{"compound": "cubic SrPd", "space_group": "Pm-3m", "method": "DFT (PBE)", "magnetic moment [μB/atom]": 0.00}
{"compound": "trigonal Ni3GaAl2", "space_group": "P-3m1", "method": "DFT (r2SCAN)", "magnetic moment [μB/atom]": 0.00}
{"compound": "ZrReP", "space_group": "P-62m", "method": "DFT (r2SCAN)", "magnetic moment [μB/atom]": 0.00}
{"compound": "SrAuSb", "space_group": "P63/mmc", "method": "r2SCAN+rVV10", "magnetic moment [μB/atom]": 0.00}
{"compound": "hexagonal TlPbLaF6", "space_group": "P-6", "method": "DFT (r2SCAN)", "magnetic moment [μB/atom]": 0.00}
{"compound": "rhombohedral Ba3ClF5", "space_group": "R3m", "method": "DFT (r2SCAN)", "magnetic moment [μB/atom]": 0.00}
{"compound": "Co2PtCu", "space_group": "P4/nmm", "method": "DFT (r2SCAN)", "remark": "the magnetic order is undecided", "magnetic moment [μB/atom]": 1.06}
{"compound": "orthorhombic TlPbI3 (thallium lead iodide)", "space_group": "Cmcm", "method": "r2SCAN+rVV10", "magnetic moment [μB/atom]": 0.00}
{"compound": "hexagonal ScAlCS", "space_group": "P63mc", "method": "DFT (r2SCAN)", "magnetic moment [μB/atom]": 0.00}
{"compound": "vacancy-ordered double perovskite cesium hexabromopalladate(IV)", "method": "vdW-DF-cx", "magnetic moment [μB/atom]": 0.00}
{"compound": "half-Heusler NbIrGe", "space_group": "F-43m", "method": "DFT (r2SCAN)", "magnetic moment [μB/atom]": 0.00}
{"compound": "AgBa2O2I", "space_group": "R-3m", "method": "r2SCAN+rVV10", "magnetic moment [μB/atom]": 0.00}
{"compound": "rhombohedral LiAc2Rh3", "space_group": "R-3m", "method": "DFT (r2SCAN)", "magnetic moment [μB/atom]": 0.00}
{"compound": "monoclinic Ba2P2S6 (barium hexathiohypodiphosphate)", "space_group": "P21/c", "method": "r2SCAN+rVV10", "magnetic moment [μB/atom]": 0.00}
{"compound": "monoclinic Ca2SmNi2", "space_group": "C2/m", "method": "DFT (r2SCAN)", "remark": "4f moments left out", "magnetic moment [μB/atom]": 0.00}
{"compound": "trigonal SrAlSiH", "space_group": "P3m1", "method": "r2SCAN+rVV10", "magnetic moment [μB/atom]": 0.00}
{"compound": "monoclinic Pb5Cr2V2O16", "space_group": "C2", "method": "r2SCAN+rVV10", "magnetic moment [μB/atom]": 0.00}
{"compound": "trigonal AcSnI", "space_group": "P-3m1", "method": "r2SCAN+rVV10", "magnetic moment [μB/atom]": 0.00}
{"compound": "Pb2IBr5", "space_group": "Pc", "method": "r2SCAN+rVV10", "magnetic moment [μB/atom]": 0.00}
{"compound": "tetragonal Sr2InO3Cl", "space_group": "P4/nmm", "method": "r2SCAN+rVV10", "magnetic moment [μB/atom]": 0.00}
{"compound": "PbSn2O6", "space_group": "P-31m", "method": "r2SCAN+rVV10", "magnetic moment [μB/atom]": 0.00}
{"compound": "orthorhombic Na3BaH5", "space_group": "Cmcm", "method": "DFT (r2SCAN)", "magnetic moment [μB/atom]": 0.00}
{"compound": "rhombohedral Ba5Pt3Sb", "space_group": "R3m", "method": "r2SCAN+rVV10", "magnetic moment [μB/atom]": 0.00}
{"compound": "orthorhombic KCdCl3 (potassium cadmium trichloride)", "space_group": "Pnma", "method": "r2SCAN+rVV10", "magnetic moment [μB/atom]": 0.00}
{"compound": "tetragonal ThSiSe", "space_group": "I4/mmm", "method": "r2SCAN+rVV10", "magnetic moment [μB/atom]": 0.00}
{"compound": "cubic ThNi4In", "space_group": "F-43m", "method": "DFT (r2SCAN)", "remark": "the magnetic order is undecided", "magnetic moment [μB/atom]": 0.07}
{"compound": "Ni6Sn2Si", "space_group": "P-62m", "method": "DFT (r2SCAN)", "magnetic moment [μB/atom]": 0.00}
{"compound": "monoclinic Cd2PCl2", "space_group": "P21/c", "method": "DFT (r2SCAN)", "magnetic moment [μB/atom]": 0.00}
{"compound": "monoclinic BaTeO3 (barium tellurite)", "space_group": "P21/m", "method": "vdW-DF3-opt2", "magnetic moment [μB/atom]": 0.00}
{"compound": "cubic NiPtAl2", "space_group": "Fm-3m", "method": "DFT (r2SCAN)", "magnetic moment [μB/atom]": 0.00}
{"compound": "rhombohedral YAg3Cl6", "space_group": "R-3", "method": "r2SCAN+rVV10", "magnetic moment [μB/atom]": 0.00}
{"compound": "tetragonal LiCu2P2", "space_group": "I4/mmm", "method": "r2SCAN+rVV10", "magnetic moment [μB/atom]": 0.00}